Compound; System; Method; Result
unmodified rhodium (111); ordered monolayer of the thiol C2H6S (R-SH → RS* + ½ H2, R = ethyl), 1-molecule cell, 4.02 molecules/nm²; rev-vdW-DF2; "mean number of surface anchoring bonds 3 per molecule; average S–Rh bond length (molecule–surface) 2.50 Å"
unmodified copper (100); ordered monolayer of the carboxylic acid C7HF5O2 (R-COOH → RCOO* + ½ H2, R = pentafluorophenyl), 2-molecule cell, 3.94 molecules/nm²; rev-vdW-DF2; "mean number of surface anchoring bonds 2.5 per molecule; average O–Cu bond length (molecule–surface) 2.04 Å"
pristine TiC(100); ordered monolayer of the thiol C6H6S (R-SH → RS* + ½ H2, R = phenyl), 2-molecule cell, 3.06 molecules/nm²; rev-vdW-DF2; "mean number of surface anchoring bonds 3 per molecule; average S–C bond length (molecule–surface) 1.83 Å; average S–Ti bond length (molecule–surface) 2.54 Å"
(2×1)-reconstructed Ge(100) surface with each dimer atom capped by a single H; ordered monolayer of the alkene C8H3F5 (Ge-H* + R-CH=CH2 → Ge-CH2CH2R*, R = pentafluorophenyl), 2-molecule cell, 3.13 molecules/nm²; rev-vdW-DF2; "mean number of surface anchoring bonds 1 per molecule; average C–Ge bond length (molecule–surface) 2.00 Å"
unmodified tantalum (110); ordered monolayer of the phosphonic acid C6H2F5O3P (R-PO(OH)2 → RPO3H* + ½ H2, R = pentafluorophenyl), 2-molecule cell, 4.35 molecules/nm²; rev-vdW-DF2; "mean number of surface anchoring bonds 3 per molecule; average O–Ta bond length (molecule–surface) 2.30 Å"